Simulation summary

## Pt2Pd4Ge3 [Amm2]
HISS+SOC results
remark: doubtful: the cell and its end members may not have kept one structure
energy of mixing from Pt2Ge and Pd2Ge in the P-62m structure: -43.31 meV/atom